First-principles data

Compound  Space group  System  Method  Result
cristobalite-type BAsO$_4$  -  -1.5% biaxial strain parallel to (110)  GGA-PBEsol  energy relative to the unstrained cell 2.307 meV/atom; mean in-plane stress, positive in tension -1.817 GPa
Cu$_2$FeSnS$_4$  Fmm2, no. 42  applied [010]–[100] shear of +2.25%  MACE-MPA-0 (machine-learned potential)  energy relative to the unstrained cell 0.445 meV/atom; shear stress 0.315 GPa
WO$_2$Cl  P4/mmm, no. 123  -0.8% biaxial strain parallel to (001)  PET-OMat-S (machine-learned potential)  energy relative to the unstrained cell 3.654 meV/atom; mean in-plane stress, positive in tension -3.975 GPa
Ni2GeSi  Pmn21  -3.6% uniaxial strain along [100], other dimensions held  SevenNet-0 (machine-learned potential)  energy relative to the unstrained cell 9.227 meV/atom; uniaxial stress, positive in tension -6.628 GPa